Calculated properties

HSE06 hybrid DFT predicts that the neutral V_Ge defect (site 1 of 3) in tetragonal Sr2MgPd3Ge4 (space group #115) (30-atom host supercell) has a density of states N(E) averaged over approximately EF ± 0.4 eV of 0.408 states/eV per atom. OFR2 predicts that cubic perovskite BaNbO3 (space group #221) has a density of states N(E) averaged over approximately EF ± 0.4 eV of 0.254 states/eV per atom. GGA-PBEsol gives the Ru_Ir defect (site 2 of 3) in tetragonal CrIr5 (space group #123) (substitution level 1/45) a density of states N(E) averaged over approximately EF ± 0.4 eV of 0.927 states/eV per atom. vdW-DF-C09 gives the Se_B defect in α-molybdenum diboride (space group #191) (doped with 12.5% selenium) a density of states N(E) averaged over approximately EF ± 0.4 eV of 0.349 states/eV per atom. GGA-PBEsol predicts that the neutral V_N defect (next to 5 Hf and 1 Nb) in tetragonal Hf4NbN5 (space group #87) (30-atom host supercell) has a density of states N(E) averaged over approximately EF ± 0.4 eV of 0.314 states/eV per atom. optB86b-vdW gives a neutral Ni-on-Pt antisite in Co2PtNi2Al3 (space group Cmmm) (32-atom cell) a density of states N(E) averaged over approximately EF ± 0.4 eV of 0.883 states/eV per atom. GGA-PBEsol gives the Mo_W defect (next to 8 V and 6 W) in tetragonal TaV2W3 (space group #123) (substitution level 1/12) a density of states N(E) averaged over approximately EF ± 0.4 eV of 0.804 states/eV per atom. GGA-PBEsol predicts that the neutral O_i defect in tetragonal Ca4Pd2N (space group #139) (35-atom host supercell) has a density of states N(E) averaged over approximately EF ± 0.4 eV of 0.326 states/eV per atom. HSE06 hybrid DFT predicts that orthorhombic NbPtB (space group #63) has a density of states N(E) averaged over approximately EF ± 0.4 eV of 0.296 states/eV per atom. r2SCAN meta-GGA predicts that a neutral Zr-on-Au antisite (site 1 of 2) in Zr3Ti3Au2 (space group Pmm2) (32-atom cell) has a density of states N(E) averaged over approximately EF ± 0.4 eV of 1.096 states/eV per atom. r2SCAN meta-GGA gives the N_B defect in orthorhombic Mg2Rh5B4 (space group #69) (doped with 8.33% nitrogen) a density of states N(E) averaged over approximately EF ± 0.4 eV of 0.189 states/eV per atom. vdW-DF2 gives the Si_Ge defect in tetragonal SrMgIrGe2 (space group #119) (substitution level 1/10) a density of states N(E) averaged over approximately EF ± 0.4 eV of 0.550 states/eV per atom. optB88-vdW predicts that Re substituting for W (site 1 of 2) in TaW4Si10 (space group I4/mmm) (25% Re) has a density of states N(E) averaged over approximately EF ± 0.4 eV of 0.233 states/eV per atom. GGA-PBEsol predicts that the Ag_Ta defect (3-fold site) in epsilon-tantalum nitride (space group #189) (doped with 5.56% silver) has a density of states N(E) averaged over approximately EF ± 0.4 eV of 0.202 states/eV per atom. DFT-LDA predicts that Sc2AsO (space group R-3m) has a density of states N(E) averaged over approximately EF ± 0.4 eV of 0.394 states/eV per atom. GGA-PBEsol predicts that hexagonal MoN (molybdenum mononitride) (space group #194) has a density of states N(E) averaged over approximately EF ± 0.4 eV of 0.412 states/eV per atom. GGA-PBEsol gives monoclinic Co3Ni2ZnSi9 (space group #12) (dopants on nearby sites) a density of states N(E) averaged over approximately EF ± 0.4 eV of 0.327 states/eV per atom. SOGGA gives the Ti_Nb defect (next to 2 Al, 6 Mo and 6 Nb) in monoclinic Nb6Mo5Al (space group #12) (substitution level 1/12) a density of states N(E) averaged over approximately EF ± 0.4 eV of 0.671 states/eV per atom. HSE12s gives trigonal HfZr2Se3Te3 (space group #156) a density of states N(E) averaged over approximately EF ± 0.4 eV of 0.136 states/eV per atom. MS-B86bl gives tetragonal Ag2In5 (space group #139) a density of states N(E) averaged over approximately EF ± 0.4 eV of 0.390 states/eV per atom. vdW-DF-cx gives monoclinic ZnPt17Si9 (space group #8) a density of states N(E) averaged over approximately EF ± 0.4 eV of 0.140 states/eV per atom. SOGGA11 predicts that orthorhombic Zr5Rh2Pt (space group #69) has a density of states N(E) averaged over approximately EF ± 0.4 eV of 1.111 states/eV per atom. r2SCAN meta-GGA gives monoclinic Ti10NiSnSb4 (space group #5) a density of states N(E) averaged over approximately EF ± 0.4 eV of 0.929 states/eV per atom. DFT-LDA gives Ti2CN (space group P-1) a density of states N(E) averaged over approximately EF ± 0.4 eV of 0.320 states/eV per atom. vdW-DF2 gives monoclinic Sb2AsTeSe (space group #12) a density of states N(E) averaged over approximately EF ± 0.4 eV of 0.188 states/eV per atom. SG4 gives the Ge_C defect in Zr3AlC2 MAX phase (substitution level 1/12) a density of states N(E) averaged over approximately EF ± 0.4 eV of 0.345 states/eV per atom. DFT-LDA gives Sn2TiS4TeSe (space group Cm) a density of states N(E) averaged over approximately EF ± 0.4 eV of 0.222 states/eV per atom. N12 gives Zr substituting for Sc (next to 1 As, 3 P and 2 S) in Sc6As2P3S (space group P-1) (1 in 18) a density of states N(E) averaged over approximately EF ± 0.4 eV of 0.259 states/eV per atom. r2SCAN meta-GGA gives orthorhombic MnCr2WO8 (space group #65) (remark: not the ground state) a density of states N(E) averaged over approximately EF ± 0.4 eV of 0.233 states/eV per atom, an electron spin polarization in an energy window around EF of 96.86 % and a maximum atom-resolved spin moment of 2.937 Bohr magnetons. HSE06 hybrid DFT gives the neutral V_Ag defect (site 2 of 2) in hexagonal PdAuAg6 (space group #187) (24-atom host supercell) a density of states N(E) averaged over approximately EF ± 0.4 eV of 0.243 states/eV per atom. HSE06 hybrid DFT predicts that the W_Sc defect in hexagonal ScAg3Zn2 (space group #194) (substitution level 1/6) has a density of states N(E) averaged over approximately EF ± 0.4 eV of 0.409 states/eV per atom. HSE12s gives Hf3NbMo2N6 (space group R3) a density of states N(E) averaged over approximately EF ± 0.4 eV of 0.222 states/eV per atom.